DFT results

compound	system	theory	remark	excess energy over the mean of the next higher and next lower charge states (positive means never the ground state) [eV]
amorphous InGaZnO4 of low density (4.75 g/cm³)	O vacancy (charge +1; the missing O was bonded to 3 In; nearest metals In at 2.0 Å, In at 2.3 Å, In at 2.4 Å, Ga at 3.3 Å and Ga at 3.7 Å)	DFT-HSE06	not checked against measurements; a learned potential made the glass	0.89
non-crystalline Ga-Zn oxide of metal composition Ga:Zn = 1:1	O vacancy (charge +1; the missing O was bonded to 1 Ga and 3 Zn; nearest metals Ga at 1.9 Å, Zn at 2.5 Å, Zn at 2.6 Å, Zn at 2.7 Å and Ga at 3.6 Å)	DFT-HSE06	not checked against measurements; a learned potential made the glass	0.12
amorphous In-Ga-Zn oxide (In:Ga:Zn = 1:2:1)	O vacancy holding one H (charge 0; as H on metal; the missing O was bonded to 3 In and 1 Ga; nearest metals Ga at 2.2 Å, In at 2.4 Å, In at 2.5 Å, In at 2.6 Å and Zn at 3.1 Å)	DFT-HSE06	not checked against measurements; a learned potential made the glass; it may ionize in a larger cell	0.63
amorphous In-Ga-Zn oxide (In:Ga:Zn = 1:1:4)	O vacancy (charge +1; the missing O was bonded to 1 In, 1 Ga and 2 Zn; nearest metals Ga at 1.8 Å, Zn at 2.0 Å, In at 2.5 Å, Zn at 2.6 Å and Ga at 3.2 Å)	DFT-HSE06	not checked against measurements; a learned potential made the glass	0.57